r²SCAN run on CsCl-type CsH (space group Pm-3m), (110) surface, 10.5 Å film finished: surface energy = 0.20 J m⁻²
GGA-PBEsol run on BaRh2Zn2 (space group I4/mmm), (100) surface, 9.0 Å film finished: surface energy = 1.12 J m⁻²
SevenNet-l3i5 (machine-learned potential) run on potassium sulfhydrate (space group Cmcm), (100)-oriented surface, 9.3 Å thick finished: surface energy = 0.15 J m⁻²
SevenNet-l3i5 (machine-learned potential) run on V3PO7 (space group R3m), (11-20) surface, 12.0 Å film finished: surface energy = 1.27 J m⁻²
WC run on ZnCu₃Ca₂ (space group P6₃/mmc), (101̄0)-oriented surface, 13.8 Å thick (remark: doubtful: it includes the strain energy of another functional's geometry) finished: surface energy = 1.04 J m⁻²
LDA run on La₃PAs₂ (space group Immm), (001)-oriented surface, 19.3 Å thick (remark: doubtful: it includes the strain energy of another functional's geometry) finished: surface energy = 1.26 J m⁻²
HSE run on NaBGeO4 (space group I-4), (100) surface, 4.8 Å film finished: surface energy = 0.47 J m⁻²
GGA-PBEsol run on tetragonal strontium iron molybdenum oxide (space group I4/m), (100)-oriented surface, 8.3 Å thick finished: surface energy = 1.11 J m⁻²
SG4 run on Ir₃Ba₂O₈ (space group C2/m), (110)-oriented surface, 16.7 Å thick (remark: doubtful: it includes the strain energy of another functional's geometry) finished: surface energy = 0.77 J m⁻²
r²SCAN run on thallium cobalt trichloride (space group P6₃/mmc), (101̄0)-oriented surface, 17.6 Å thick (remark: doubtful: the reference from which the result counts may be unsound) finished: surface energy = 0.01 J m⁻²
r²SCAN+D3(BJ) run on Al₃CuTi₂ (space group P6₃/mmc), (101̄0)-oriented surface, 13.3 Å thick (remark: doubtful: it includes the strain energy of another functional's geometry) finished: surface energy = 2.18 J m⁻²
SevenNet-0 (machine-learned potential) run on FePt2Ni6 (space group C2/m), (001) surface, 21.6 Å film finished: surface energy = 1.60 J m⁻²
LDA run on MnNiSn (space group F-43m), (110) surface, 4.1 Å film (remark: doubtful: it includes the strain energy of another functional's geometry) finished: surface energy = 1.56 J m⁻²
MACE-MPA-0 (machine-learned potential) run on scandium dioxide (space group C2/m), (010)-oriented surface, 5.0 Å thick finished: surface energy = 1.30 J m⁻²
GGA-PBEsol run on Al₄CuCo₂Ru (space group I4/mmm), (100)-oriented surface, 9.8 Å thick finished: surface energy = 2.26 J m⁻²
r²SCAN+D4+SOC run on Sr₂SbBr (space group I4₁/amd), (101)-oriented surface, 5.8 Å thick finished: surface energy = 0.45 J m⁻²
GGA-PBEsol run on antimony thiophosphate (space group C222₁), (110)-oriented surface, 5.4 Å thick finished: surface energy = 0.03 J m⁻²
EAM (force field) run on Pt₃W (space group Pmmn), (100)-oriented surface, 9.1 Å thick finished: surface energy = 1.99 J m⁻²
r²SCAN+SOC run on ZnPd₂LaMg (space group I4̄m2), (100)-oriented surface, 8.0 Å thick (remark: doubtful: it includes the strain energy of another functional's geometry) finished: surface energy = 1.12 J m⁻²
r²SCAN+D3(BJ)-ATM run on PdGaAl (space group I4mm), (100) surface, 5.0 Å film finished: surface energy = 1.44 J m⁻²
LDA run on Al₄Ni₅Sc (space group P4/mmm), (110)-oriented surface, 4.1 Å thick (remark: doubtful: it includes the strain energy of another functional's geometry) finished: surface energy = 1.87 J m⁻²
GGA-PBEsol run on MoNbN (space group P3m1), (112̄0)-oriented surface, 7.7 Å thick finished: surface energy = 2.59 J m⁻²
EAM (force field) run on Mg2PdAl (space group P63/mmc), (0001) surface, 17.2 Å film finished: surface energy = 0.45 J m⁻²
r²SCAN+D3(BJ) run on Zn₃Mg₂S₄Se (space group I4̄m2), (100)-oriented surface, 3.9 Å thick (remark: doubtful: it includes the strain energy of another functional's geometry) finished: surface energy = 0.58 J m⁻²